Formula & Space group & System & Theory & Remark & Result & expt. \\
\hline
Sn4Si3Ge5 & Cm & - & PBEsol & - & density 4.961 g/cm³; mean distance to the nearest neighbour 2.476 Å; lattice constant a 18.18 Å; lattice constant b 4.175 Å; lattice constant c 8.359 Å; β of the conventional cell 103.4 ° & - \\
GeO$_8$SiSn$_2$ & Pm & - & revPBE+D3(BJ) & doubtful: it includes the strain energy of another functional's geometry & energy of mixing from SnSiO4 and SnGeO4 in the Pmn21 structure 3.304 meV/atom & - \\
Fe$_2$MnNi$_5$ & C222 & neutral Fe monovacancy, 32-site supercell & PBEsol & - & mean outward shift of the defect site's first shell of neighbours -0.028 Å; largest shift of a host atom 0.172 Å & - \\
O$_2$Sn & - & (010) slab, roughly 12 angstroms thick & PBE & - & electron affinity 6.3 eV & - \\
HgRu$_2$Si & P4/mmm & neutral Ru antisite on the Si site, 32-atom simulation cell, with respect to the elemental phases & PBE & doubtful: it includes the strain energy of another functional's geometry & defect formation energy 3.0 eV & - \\
(0001) trigonal Te surface & - & 7.9 Å thick & HSEsol & - & work function 4.9 eV & Te (P3121): work function 4.7 eV (polycrystal, preferred literature value) \\
BrGe$_2$P & Pmn2$_1$ & - & rSCAN & doubtful: it includes the strain energy of another functional's geometry & energy of formation -0.2 eV per atom & - \\
C$_2$SiZr & R3m & Si-site Ga, site fraction 1/7 & PBEsol & - & theoretical widest gap near the Fermi level 1.000 eV; theoretical gap between filled and empty levels 0.000 eV & - \\